First-principles data

Task: estimate the SevenNet-l3i5 (machine-learned potential) result for a Sb-for-S substitution (site 7 of 8) in TiSn<sub>3</sub>S<sub>8</sub> in P3m1 (substituted fraction x = 1/24) (remark: doubtful: it includes the strain energy of another functional's geometry).
Answer: substitution energy E<sub>sub</sub> 1.4 eV

Experimentally, undoped MgTiO3 (geikielite, R-3) has a band gap of 3.7 eV.
Q: What does DD-r2SCANH give for Te substituting for Mg in LiNbO3-type MgTiO3 in R3c (1 in 8)?
A: The calculated largest E<sub>g</sub> near the Fermi energy is 2.358 eV, the calculated electronic gap between occupied and empty levels is 0.559 eV, the net spin magnetic moment per cell is 2 μB and the maximum local spin moment is 0.450 μB.

Task: estimate the DFT-r2SCAN result for a neutral Ga monovacancy (14-fold site) in ScRh<sub>4</sub>Ga<sub>3</sub> in R-3m (supercell of 32 atoms).
Answer: mean radial shift ⟨Δr⟩ of the defect's first neighbours (negative if inward) -0.011 Å and maximum atomic displacement in the host lattice 0.086 Å

Task: estimate the DFT (LDA) result for a (010) slab of Ir<sub>7</sub>Rh<sub>3</sub> in C2/m (thickness t = 7.6 Å).
Answer: WF 5.4 eV

Task: estimate the HSEsol result for a neutral Ti monovacancy in Ti<sub>2</sub>RuPt<sub>5</sub> in Pbam (supercell of 32 atoms).
Answer: D(E) averaged from about 0.4 eV below to about 0.4 eV above E<sub>F</sub> 0.457 states/eV per atom

Task: estimate the HISS result for a (100) slab of ordered Hg<sub>0.6</sub>Zn<sub>0.4</sub>Te in C2 (thickness t = 10.0 Å).
Answer: CBM depth below vacuum 3.8 eV

Q: What does TM give for Ga<sub>2</sub>Si<sub>2</sub>O<sub>7</sub> in C2/m (remark: doubtful: it includes the strain energy of another functional's geometry)?
A: The ΔE<sub>f</sub> is -2.4 eV atom⁻¹.

Task: estimate the BEEF-vdW result for a neutral Zr-on-Ta antisite (site 2 of 2) in HfZr3Ta2N6 in Cm (36-atom cell).
Answer: D(E) averaged from about 0.4 eV below to about 0.4 eV above E<sub>F</sub> 0.334 states/eV per atom

Task: estimate the DFT-r2SCAN result for a (110) slab of Hf<sub>2</sub>AgCu in P4mm (thickness t = 9.4 Å).
Answer: WF 4.3 eV

Task: estimate the DFT-HSE06 result for In<sub>5</sub>Te<sub>2</sub>Se<sub>2</sub>S in R3m.
Answer: D(E) averaged from about 0.2 eV below to about 0.2 eV above E<sub>F</sub> 0.357 states/eV per atom

Q: What does DFT-PBEsol give for a (11-20) slab of MgAs<sub>2</sub>O<sub>6</sub> in P-31m (thickness t = 4.8 Å)?
A: The ionization energy is 7.7 eV.

Q: What does MS-PBEl give for manganese diantimonide in Pa-3?
A: The magnetic moment is 1.0 Bohr magnetons per atom.

Task: estimate the r2SCAN+SOC result for Ti<sub>4</sub>GaC<sub>2</sub>As in P-6m2.
Answer: D(E) averaged from about 0.4 eV below to about 0.4 eV above E<sub>F</sub> 0.470 states/eV per atom

Q: What does DFT-r2SCAN give for an In-for-Mg substitution (2-fold site) in BaMg<sub>5</sub>Au<sub>2</sub> in Immm (substituted fraction x = 1/20)?
A: The D(E) averaged from about 0.4 eV below to about 0.4 eV above E<sub>F</sub> is 0.516 states/eV per atom.

Q: What does DFT-PBEsol give for Cs<sub>2</sub>AsPS<sub>6</sub> in Imm2?
A: The calculated electronic band gap is 1.2 eV.

Q: What does DFT-HSE06 give for the (010) surface of NaC in Immm (13.5 Å film)?
A: The CBM depth below vacuum is 1.7 eV.